First-principles data

Rh-on-Rh(211) thermal ALD with a cyclopentadienyl(butadiene)rhodium dose ahead of each NH3 dose, doses: 10 Pa for 2 s then 100 Pa for 10 s, with 5 s purges
functional: a mean-field microkinetic model on RPBE//rev-vdW-DF2 (worse than guessing on published processes)
remark: this model missed its lab check; every site acts as a step edge in the model; the precursor already loosens a ligand as it lands; the model has no sink for the precursor's carbon, so any that stays limits growth; self-limited growth
net growth per cycle (GPC) of Rh at 400 °C: 1.9 atoms/nm²